{"compound": "monoclinic HfO2", "space_group": "P21/c", "system": "Ta on Hf's site next to Zr on Hf's site, charge 0, spin 1/2, about C1 symmetry", "method": "PBEsol on HSE06 geometries", "summed spin population Σρ(Hf) [electrons]": 0.12, "summed spin population Σρ(O) [electrons]": 0.29, "summed spin population Σρ(Ta) [electrons]": 0.54, "summed spin population Σρ(Zr) [electrons]": 0.05}